First-principles data

Within SevenNet-l3i5 (machine-learned potential), CuSnAsSb (space group R3m, No. 160) is found to have a minimum optical phonon frequency ω_min at the Γ point (imaginary modes negative) of 31.16 cm⁻¹. Within PBEsol, Y₂Hf₂GeSi (space group P4mm, No. 99) is found to have a minimum optical phonon frequency ω_min at the Γ point (imaginary modes negative) of 105.1 cm⁻¹, an e-ph resistivity at 300 K (I ∥ ab) of 43.98 micro-ohm cm, a phonon resistivity ρph parallel to c at T = 300 K of 147.1 micro-ohm cm, a λe-ph of 0.393 and an electronic mean free path at T = 300 K of 3.496 nm. Ba₂MnZn₂P₂O₂ (space group I4/mmm, No. 139) was studied in PBEsol, where its minimum optical phonon frequency ω_min at the Γ point (imaginary modes negative) equals 68.88 cm⁻¹. Within PET-OMAD-S (machine-learned potential), AlAsO₄ (space group F-43m, No. 216) is found to have a minimum optical phonon frequency ω_min at the Γ point (imaginary modes negative) of -120.2 cm⁻¹. Ag₂CaSnCl₆ (space group R3, No. 146) was studied in r2SCAN, where its minimum optical phonon frequency ω_min at the Γ point (imaginary modes negative) equals 41.98 cm⁻¹, its average ε∞ equals 3.696, its polarization-averaged long-wavelength refractive index equals 1.923 and its birefringence (ne − no) equals -0.024. L11 PtCu (+3% biaxial strain in the (11-20) plane) was studied in PET-OMAD-S (machine-learned potential), where its minimum optical phonon frequency ω_min at the Γ point (imaginary modes negative) equals 93.47 cm⁻¹. Within HSE06, In₃GaP₃As (space group Amm2, No. 38) (+2% biaxial strain in the (001) plane) is found to have a minimum optical phonon frequency ω_min at the Γ point (imaginary modes negative) of 56.15 cm⁻¹. Within rigid-ion Morse (force field), Zn₂SiO₄ (space group P-3m1, No. 164) is found to have a minimum optical phonon frequency ω_min at the Γ point (imaginary modes negative) of 72.16 cm⁻¹.